Simulation summary

compound; space group; case; theory; remark; result
InGeSb; P2₁3, #198; on the lattice of AuGeSb; optB88-vdW; -; N(E) within ~0.4 eV of EF 0.536 states/eV per atom
YAgSe2; C2/m; -; revTPSS; -; theoretical band-gap energy 1.8 eV
CdIn₄As₄S; R3m, #160; -; DFT (r2SCAN); without LO-TO splitting; highest phonon wavenumber at q = 0 (without LO–TO splitting) 304 1/cm
Ni₅Al₃; Cmmm, #65; +2% biaxial strain in the (100) plane, other dimensions held; DFT (r2SCAN); without LO-TO splitting; highest phonon wavenumber at q = 0 (without LO–TO splitting) 384 1/cm